At the PBEsol level, a neutral Se monovacancy in a sheet of VSe2 (supercell of 36 atoms, under vanadium-rich conditions) shows a defect formation energy of 0.68 eV.
According to r2SCAN, VMo (Pm-3m) has a unit cell dimension a of 3.057 Å, a ρ of 8.538 g/cc, a mean NN distance of 2.647 Å and a shortest interatomic distance of 2.647 Å.
At the HSE06 level, AgBiOSe(101) (P4/nmm) (film 7.3 angstroms in thickness) shows a mean NN distance of 2.445 Å, a distance between the top and bottom atomic planes of the slab of 7.069 Å and a shortest interatomic distance of 2.105 Å.
According to PBEsol, Ru3Pt5(110) (P4/mmm) (film 3.8 angstroms in thickness) has a surface energy per unit area of 2.55 J/m^2.